First-principles data

At the rev-vdW-DF2 level, AlIn2GaSe2S2 (space group #8) (remark: doubtful: the cell and its end members may not have kept one structure) shows an In3GaSe2S2–Al3GaSe2S2 mixing energy (Cm endmembers as reference) of -11.42 meV/atom.